{"formula": "Al(CH3)2Cl* + Ti(CH3)Cl3* -> Al(CH3)2Cl2* + Ti(CH3)Cl2* on γ-TiAl(110) with Al termination", "xc": "optB88-vdW//rev-vdW-DF2", "remark": "the same calculation in rev-vdW-DF2 missed its lab check; the saddle is only one stage's, and another may be higher; DFT didn't follow the whole path", "activation energy Ea (reference: reactants adsorbed separately) [eV]": 0.72}
{"formula": "bare bixbyite Y2O3(111) surface", "case": "reaction Y(HCOO)2* + HCOOH(g) → Y(HCOO)3* + H* (on O) at a top Y atom (originally bonded to 5 O), lateral cell area of 1.94 nm²", "xc": "ωB97M-V//r2SCAN+rVV10", "remark": "not checked against measurements; a state may be metastable", "ΔE_uptake of the ligand [eV]": -1.83}
{"formula": "amorphous In-Ga oxide (In:Ga = 1:1)", "case": "O atom (bonded to 2 In and 1 Ga; 3.46 Å from the defect) at interstitial H (charge -1; as H on metal; nearest metals Ga at 1.6 Å, In at 1.8 Å, Ga at 3.3 Å, In at 3.3 Å and In at 3.5 Å)", "xc": "HSE06 on r2SCAN geometries", "remark": "such values missed their lab check; a learned potential made the glass; usually not the lowest form at this charge; includes a lasting rearrangement of the glass", "NQCC C_Q for ¹⁷O [MHz]": 5.36}
{"formula": "amorphous In-Ga oxide (In:Ga = 2:1)", "case": "In atom (bonded to 5 O; to 6 O without the defect; 3.65 Å from the defect) at an O vacancy holding one H (charge +1; as H on metal; the missing O was bonded to 2 In and 1 Ga; nearest metals In at 2.0 Å, In at 2.1 Å, Ga at 2.8 Å, In at 3.1 Å and Ga at 3.2 Å)", "xc": "DFT (r2SCAN)", "remark": "not checked against measurements; a learned potential made the glass; includes a lasting rearrangement of the glass; without the cell's charged background, about 0.2 eV higher per unit of positive charge; with the core hole its sign may differ", "ΔEB(In 1s, initial state) with respect to the pristine-film In average [eV]": -0.12, "initial-state ΔBE(In 1s) vs. the same atom without the defect [eV]": 0.02}